{"compound": "Ga₂CaO₄", "space_group": "No. 14", "system": "Gaᵢ defect, in the growth limit that most favours this defect", "method": "r2SCAN with HSE06 band edges", "remark": "further charges may be stable", "formation energy in the +3 charge state with the Fermi level at the valence band maximum [eV]": -7.27, "formation energy in the +2 charge state with the Fermi level at the valence band maximum [eV]": -4.12, "formation energy in the +1 charge state with the Fermi level at the valence band maximum [eV]": -1.37}
{"compound": "TaAlSr₄O₈", "space_group": "No. 65", "system": "neutral Vac_{Ta} defect, in the tantalum-rich limit", "method": "DFT-r2SCAN", "defect formation energy (no ionic relaxation) [eV]": 18.65, "total moment difference (final − initial) [Bohr magnetons]": 1}
{"compound": "RuMgCa₂O₆ (010) surface", "space_group": "No. 14", "system": "outermost layer O, subsurface O", "method": "DFT-r2SCAN", "μ_loc (topmost Ru atoms) [Bohr magnetons]": 0.57}
{"compound": "SnAg₂Te₂S (110) surface", "space_group": "No. 36", "system": "outermost layer SnTeS, subsurface Ag", "method": "r2SCAN+rVV10", "isotropic part of the surface stress tensor (positive for tension) [N/m]": 0.1}
{"compound": "wurtzite AlN", "system": "C_{N}-C_{N}", "method": "PBE0", "remark": "C_N–C_N(+4) may not be converged; C_N–C_N(+3) may not be converged", "(4+/3+) defect level above the top of the valence band [eV]": 1.25}
{"compound": "AgIn(Te₁₋ₓSeₓ)₂ (x = 0.75)", "space_group": "No. 122", "system": "disordered solid solution", "method": "r2SCAN+rVV10", "average Ag–Te bond length [Å]": 2.77, "average Ag–Se bond length [Å]": 2.64, "average In–Te bond length [Å]": 2.78, "average In–Se bond length [Å]": 2.61}
{"compound": "TiCr₂S₄ (201̄) surface", "space_group": "No. 12", "system": "outermost layer S, subsurface Cr", "method": "DFT-r2SCAN", "work function φ [eV]": 4.66}
{"compound": "FeCaOSe (010) surface", "space_group": "No. 36", "system": "outermost layer Ca, subsurface Se", "method": "DFT-r2SCAN", "surface energy σ [J m-2]": 0.71}
{"compound": "NbTa₃S₈", "space_group": "No. 166", "method": "r2SCAN+rVV10", "calculated monolayer band gap [eV]": 0.00}
{"compound": "CuRbO (110) surface", "space_group": "No. 139", "system": "outermost layer 2 Rb, subsurface CuO₂, from the bulk band edges", "method": "DFT-HSE06", "E_vac − E_CBM [eV]": 0.64}
{"compound": "MgSiP₂", "space_group": "No. 33", "system": "Pᵢ defect", "method": "r2SCAN with HSE06 band edges", "remark": "further charges may be stable", "N_unpaired (q = +3)": 0.00, "N_unpaired (q = +2)": 1, "N_unpaired (q = +1)": 0.00, "N_unpaired (q = 0)": 1, "N_unpaired (q = -1)": 0.00}
{"compound": "AlMg₂CuSe₄ (001) surface", "space_group": "No. 121", "system": "outermost layer half a layer of Mg, subsurface 2 Se, from the bulk band edges", "method": "DFT-HSE06", "IP [eV]": 7.22}
{"compound": "zinc-blende InP", "space_group": "F-43m", "system": "Cr on In's site", "method": "r2SCAN+rVV10 with HSE06 band edges", "(+/0) defect level above the top of the valence band [eV]": 0.43, "(+/0) defect level below the bottom of the conduction band [eV]": 0.99, "(0/-) defect level above the top of the valence band [eV]": 1.06, "(0/-) defect level below the bottom of the conduction band [eV]": 0.36, "measured": "InP (F-43m): defect level above the valence band = 0.56 eV (for Cr, donor, substitutional, temperature-dependent Hall effect), defect level above the valence band = 0.56 eV (for Cr, donor, isolated substitutional, temperature-dependent Hall), defect level above the valence band = 0.96 eV (for Cr, deep acceptor), defect level below the conduction band = 0.4 eV (for Cr, deep acceptor)"}
{"compound": "4H-SiC", "system": "Cᵢ-As_{Si}", "method": "DFT-HSE06", "binding energy Eb for Fermi level at the valence band maximum (positive = bound) [eV]": -1.37, "binding energy Eb for Fermi level in the middle of the gap (positive = bound) [eV]": -0.06, "binding energy Eb for Fermi level at the conduction band minimum (positive = bound) [eV]": 1.30, "binding energy Eb for neutral pair from neutral constituents (positive = bound) [eV]": 1.31}
{"compound": "WMnSrBaO₆ (110) surface", "space_group": "No. 216", "system": "outermost layer 2 O, subsurface BaSrMnWO₂, from the bulk band edges", "method": "DFT-HSE06", "E_vac − E_CBM [eV]": 2.60}
{"compound": "2H-WS₂", "system": "Ti_{W} defect", "method": "DFT-HSE06", "(0/-) defect level above the top of the valence band [eV]": 0.16, "(0/-) defect level below the bottom of the conduction band [eV]": 1.35, "(-/2-) defect level above the top of the valence band [eV]": 0.63, "(-/2-) defect level below the bottom of the conduction band [eV]": 0.88}
{"compound": "Al2Se3", "space_group": "Cc", "system": "Si on Al's site, site 4a at 0.16 0.4 0.49", "method": "DFT-HSE06", "(+/-) defect level above the top of the valence band [eV]": 1.70, "(+/-) defect level below the bottom of the conduction band [eV]": 1.19}
{"compound": "MgSrSi₂P₄ (110) surface", "space_group": "No. 82", "system": "outermost layer P, subsurface MgSi, from the bulk band edges", "method": "DFT-r2SCAN", "E_vac − E_CBM [eV]": 3.92}
{"compound": "GdCu2O4", "space_group": "C2/c", "system": "(11-1) surface, ending in O over O and 3 Cu, from the bulk band edges", "method": "DFT-r2SCAN", "E_vac − E_CBM [eV]": 6.40}
{"compound": "AuPSe", "space_group": "Pca21", "method": "DFT-HSE06", "calculated monolayer band gap [eV]": 1.74}
{"compound": "rock-salt HoS (110) surface", "system": "outermost layer HoS, subsurface HoS", "method": "DFT-r2SCAN", "isotropic part of the surface stress tensor (positive for tension) [N/m]": 1.4}
{"compound": "Pt₂TlSe₃", "space_group": "No. 164", "system": "F_{Se} defect", "method": "r2SCAN with HSE06 band edges", "(+/0) defect level above the top of the valence band [eV]": 0.29, "(+/0) defect level below the bottom of the conduction band [eV]": 0.70, "(0/-) defect level above the top of the valence band [eV]": 0.73, "(0/-) defect level below the bottom of the conduction band [eV]": 0.26}
{"compound": "rhombohedral Ca₃SiO₅", "system": "Vac_{O} defect, 3a site (0, 0, 0.94), most favorable growth conditions for the defect", "method": "r2SCAN with HSE06 band edges", "remark": "further charges may be stable; The perfect crystal gains by a distortion that a defect or a carrier set off in another calculation, so it is probably unstable at 0 K, and these numbers are for the undistorted form", "formation energy in the +2 charge state with the Fermi level at the valence band maximum [eV]": -5.55, "formation energy in the +1 charge state with the Fermi level at the valence band maximum [eV]": -2.34, "formation energy in the 0 charge state with the Fermi level at the valence band maximum [eV]": 1.98}
{"compound": "α-Bi₂Te₃", "system": "Hᵢ defect, in the growth limit that most favours this defect", "method": "r2SCAN+rVV10 with HSE06 band edges", "remark": "further charges may be stable", "formation energy (EF = Eg/2) [eV]": 1.52}
{"compound": "LaH₆P₃O₆ (001) surface", "space_group": "No. 2", "system": "outermost layer O, subsurface H₂P and H, from the bulk band edges", "method": "DFT-r2SCAN", "IP [eV]": 7.34}
{"compound": "TaAlO₄", "space_group": "No. 12", "system": "Si_{Al} defect", "method": "r2SCAN with HSE06 band edges", "remark": "further charges may be stable", "N_unpaired (q = +1)": 0.00, "N_unpaired (q = 0)": 1}
{"compound": "Ga₂Y", "space_group": "No. 191", "system": "Ga–Y exchange defect, charge: 0", "method": "DFT-r2SCAN", "ΔE for site exchange of a nearby atom pair [eV]": 4.63}
{"compound": "Cd₄Te₂SeS", "space_group": "No. 121", "system": "Vac_{Te} defect, in the growth limit that most favours this defect", "method": "r2SCAN+rVV10 with HSE06 band edges", "remark": "further charges may be stable", "formation energy (EF = Eg/2) [eV]": 1.41}
{"compound": "Bi₃LaTe₆", "space_group": "No. 11", "system": "Pb_{Bi} defect, lattice site 2e (0.6, 0.25, 0.15), growth environment where the defect forms most readily", "method": "r2SCAN+rVV10 with HSE06 band edges", "formation energy in the 0 charge state with the Fermi level at the valence band maximum [eV]": 0.69, "formation energy in the -1 charge state with the Fermi level at the valence band maximum [eV]": 0.70}
{"compound": "fergusonite TaHoO₄", "space_group": "No. 15", "system": "Cl_{O} defect, at (0.16, 0.29, 0.66), Wyckoff 8f", "method": "r2SCAN with HSE06 band edges", "remark": "further charges may be stable", "no-phonon line energy for hole trapping by the defect in charge state 0 [eV]": 4.23, "Franck–Condon relaxation energy on hole trapping by the 0 charge state [eV]": 1.06, "average phonon energy for hole capture in charge state 0 [meV]": 65, "lower limit on the Huang–Rhys factor for hole capture by a center of charge 0": 16.3, "classical barrier height Eb for nonradiative h⁺ capture at q = 0 [eV]": 2.38, "free-to-bound emission peak (radiative hole capture, initial q = 0) [eV]": 3.17}
{"compound": "BiSnBS4", "space_group": "P21", "system": "(001) surface, ending in Bi over S, from the bulk band edges", "method": "DFT-HSE06", "E_vac − E_CBM [eV]": 3.15}
{"compound": "Mn₂BaO₃ (001) surface", "space_group": "No. 71", "system": "outermost layer Mn, subsurface O, from the bulk band edges", "method": "DFT-HSE06", "IP [eV]": 4.20}